First-principles data

Within r2SCAN, Ba$_{2}$Rh$_{9}$Cd$_{2}$Zn$_{6}$ (R$\bar{3}$m) is found to have a net moment of 0.00 μB per atom.
LiTaWO6 (R3) was studied in r2SCAN, where its net moment equals 0.00 μB per atom.
RbBiFe$_{2}$O$_{5}$ (P2/c) was studied in r2SCAN+rVV10, where its net moment equals 0.00 μB per atom.
Within r2SCAN, MgBeSi (P4/nmm) is found to have a net moment of 0.00 μB per atom.
Within r2SCAN, BaCaB$_{4}$O$_{8}$ (C2) is found to have a net moment of 0.00 μB per atom.
Na$_{2}$BaSn (P6$_{3}$mc) was studied in HSE06, where its net moment equals 0.00 μB per atom.
Within r2SCAN+rVV10, K2NiBr6 (P-3m1) is found to have a net moment of 0.00 μB per atom.
Within r2SCAN+rVV10, diamond cubic Si (Fd$\bar{3}$m) is found to have a net moment of 0.00 μB per atom.
Mg4Ni3Zn3 (P63/mmc) was studied in r2SCAN, where its net moment equals 0.00 μB per atom.
Pr$_{2}$MgO$_{4}$ (Pbam) was studied in r2SCAN (remark: 4f moments left out), where its net moment equals 0.00 μB per atom.
Within r2SCAN+rVV10, Fe$_{3}$TiO$_{6}$ (R3) is found to have a net moment of 0.40 μB per atom.
NaH$_{2}$AsO$_{4}$·H$_{2}$O (P2$_{1}$/m) was studied in r2SCAN+rVV10, where its net moment equals 0.00 μB per atom.
Cs2Ag3InSe4 (P42/nnm) was studied in r2SCAN+rVV10, where its net moment equals 0.00 μB per atom.
RbBaFe$_{2}$O$_{3}$N (P$\bar{1}$) was studied in r2SCAN, where its net moment equals 0.00 μB per atom.
LaTaO$_{4}$ (Cmc2$_{1}$) was studied in HSE06, where its net moment equals 0.00 μB per atom.
Within HSE06, chalcopyrite BeSiAs$_{2}$ (I$\bar{4}$2d) is found to have a net moment of 0.00 μB per atom.